Calculated properties

tetragonal ordered Sr0.05Ca0.95 (#123) | DFT (r2SCAN) | resistivity times mean free path along worst axis 17.0 ×10⁻¹⁶ Ω m²
tetragonal Ca1 La1 Sn1 (#139) | DFT (r2SCAN) | computed band gap 0.00 eV
monoclinic Au2 Sn2 Zn1 (#11) | DFT (r2SCAN) | states at the Fermi level 0.34 per eV per atom
tetragonal Mg2 Ru5 Si2 Sn1 (#127) | DFT (r2SCAN) | field gradient Vzz (Mg) 0.74 ×10²¹ V/m² | field gradient's asymmetry (Mg) 0.94 | quadrupole coupling size (Mg) 3.58 MHz | highest NQR line (Mg) 0.957 MHz | field gradient Vzz (Sn) 9.66 ×10²¹ V/m² | field gradient's asymmetry (Sn) 0.00
BiSbTeO6 (P-31c) | DFT (r2SCAN) | quadrupole coupling size (Sb) 67.0 MHz | highest NQR line (Sb) 20.1 MHz | field gradient Vzz (Te) 3.07 ×10²¹ V/m² | field gradient's asymmetry (Te) 0.00 | field gradient Vzz (O) -9.13 ×10²¹ V/m² | field gradient's asymmetry (O) 0.49
BaFe2Se3 (Pmc21) | r²SCAN+rVV10 | electron mass (along c) 15 m_e | electron mass (along a) 29 m_e | electron mass (along b) 44 m_e
triclinic Mg1 Pd8 Te2 (#2) | DFT (r2SCAN) | resistivity times mean free path along worst axis 26.1 ×10⁻¹⁶ Ω m²
orthorhombic Ga1 La4 Pt3 (#25) | DFT (r2SCAN) | nearest neighbours (Pt–Ga) 2.83 Å | nearest neighbours (La–Pt) 3.02 Å
trigonal Co2 F6 Zn1 (#162) | r²SCAN+U | net magnetic moment 0.00 μB/atom
MgGa (I41/a) | DFT (r2SCAN) | nearest neighbours (Ga–Ga) 2.63 Å | nearest neighbours (Mg–Ga) 2.80 Å
La2Ni3RuSi4 (P-4m2) | DFT (r2SCAN) | interband ε2 (3 eV) 11 | interband ε2 (5 eV) 9.6
hexagonal Ir1 Mg4 Ru1 Sn2 (#187) | DFT (r2SCAN) | mean Bader charge (Mg) 1.53 e | mean Bader charge (Ru) -2.63 e | mean Bader charge (Ir) -2.93 e | mean Bader charge (Sn) -0.28 e
monoclinic Bi5 In4 (#12) | r²SCAN+rVV10 | colour CIELAB (L*) 96 | colour CIELAB (a*) 0.00 | colour CIELAB (b*) 0.00 | colour CIELAB (C*) 0.00
monoclinic C10H12F8 (#14) | r²SCAN + spin-orbit coupling | valence spin splitting 0.00 meV | valence spin splitting coefficient α 0.00 eV Å | conduction spin splitting 0.00 meV | conduction spin splitting coefficient α 0.00 eV Å
rhombohedral Ag1 Ga2 Mg1 Sc4 (#166) | DFT (r2SCAN) | electrons per atom (filled shells, Sc 3d) 1.9 | band centre from the Fermi level (filled shells, Sc 3d) -1.68 eV | electrons per atom (filled shells, Ag 4d) 9.7 | band centre from the Fermi level (filled shells, Ag 4d) -5.55 eV | electrons per atom (filled shells, Ga 4s) 1.3 | band centre from the Fermi level (filled shells, Ga 4s) -6.64 eV
orthorhombic Ca5 Mg2 Zn1 (#55) | DFT (r2SCAN) | permittivity at 633 nm (ε1) -9.8 | permittivity at 633 nm (ε2) 6.2
monoclinic ordered Mn2Ga0.5Al2.5 (#12) | DFT (r2SCAN) | states at the Fermi level 0.42 per eV per atom
SrNiPtSi2 (I-4m2) | DFT (r2SCAN) | permittivity at 633 nm (ε1) -2.1 | permittivity at 633 nm (ε2) 7.8
RaCu2S2 (I4/mmm) | r²SCAN shifted to the HSE06 gap | refractive index at 589 nm (across c) 2.82 | refractive index at 589 nm (along c) 2.96
tetragonal Pt1 Sr2 Zn7 (#115) | DFT (r2SCAN) | mean Bader basin volume (Sr) 18.9 Å³ | mean Bader basin volume (Pt) 26.4 Å³ | mean Bader basin volume (Zn) 19.1 Å³
monoclinic Al2 Cu4 Mg3 (#12) | DFT (r2SCAN) | states at the Fermi level per eV per atom of its element (Cu 3d) 0.059 | states at the Fermi level per eV per atom of its element (Al 3p) 0.42
MgFe3Cr8O16 (P-4m2) | r²SCAN+U | computed band gap 2.01 eV
triclinic Ca1 F6 Sn2 (#2) | r²SCAN+rVV10 | shear modulus 16.7 GPa | Young's modulus 41.8 GPa | Poisson ratio 0.25 | density 4.52 g/cm³ | hydrostatic bulk modulus 27.6 GPa | universal anisotropy index 0.97
tetragonal Ba1 Cs2 O7 Pu2 (#139) | r²SCAN+U | sizes of spin moments (with spin-orbit coupling, Pu) 2.47 μB